DFT results

| compound | space group | system | theory | remark | result |
|---|---|---|---|---|---|
| AlB8 | R-3m | - | r²SCAN | - | ΔEf 0.26 eV/atom |
| Ti7CrGa4 intermetallic | P6_3/mmc, no. 194 | - | r²SCAN | - | K0 118 GPa |
| scandium germanide (Sc6Ge) | P6_3/m, no. 176 | - | r²SCAN | - | crystal density 3.62 g/cm³; signed distance to the hull of all other phases (positive above) 162 meV atom⁻¹; cohesive energy Ec 4.19 eV/atom; density of states at the Fermi level 1.01 per eV per atom |
| copper indium phosphide (Cu6InP3) | P3m1, no. 156 | - | r²SCAN+rVV10 | - | volume 15.2 Å³ per atom |
| sodium scandium gallium oxide (NaSc8Ga3O16) | R3m, no. 160 | - | the learned potential PET-MAD, at its own relaxed structure and not DFT's | - | volume V after geometry optimisation with a machine-learned force field 13.13 Å³ per atom; formation energy from a machine learning potential at its own optimized geometries -3.231 eV/atom; energy relative to competing phases from a machine-learning potential at its own optimized geometries 83 meV atom⁻¹ |
| yttrium cobalt carbide (YCoC) | Cmcm, no. 63 | - | r²SCAN | - | volume 15.7 Å³ per atom |
| ScYB2O6 | P-1, no. 2 | - | r²SCAN | - | K0 183 GPa |
| niobium fluoride (NbF) | C2/m, no. 12 | - | PET-MAD, harmonic, on a structure that the potential relaxed and DFT didn't | - | lowest zone-center optical phonon frequency (MLIP, imaginary shown as negative) 13 cm⁻¹; highest Γ-point phonon frequency without LO-TO splitting (machine-learning potential) 567 cm⁻¹; lowest phonon frequency at cell-doubling wavevectors from a machine-learning potential (negative if imaginary) -35 cm⁻¹; largest imaginary phonon frequency from a machine-learning potential (given as negative, 0 if none) -35 cm⁻¹; MLIP maximum phonon frequency 567 cm⁻¹ |
| AlPO2S2 | P4_2/m, no. 84 | - | r²SCAN+rVV10 | - | net spin moment 0.00 Bohr magnetons per atom |
| K7P3 | R-3m | - | r²SCAN+rVV10 | - | net spin moment 0.00 Bohr magnetons per atom |
| nickel silicide (NiSi5) | P-3m1, no. 164 | (11-25) slab, nonmagnetic calculation | r²SCAN | - | vacuum work function 5.02 eV |
| LaCoSi2 | Cmcm | - | r²SCAN | the magnetic order is undecided | net spin moment 0.00 Bohr magnetons per atom |